Task: estimate the rev-vdW-DF2 result for a sulfur substitutional on tellurium in V₃Te₂ (I4/mmm, tetragonal) (1 out of 10).
Answer: near-Fermi-level density of states (DOS, window half-width ≈ 0.4 eV) 0.748 states/eV per atom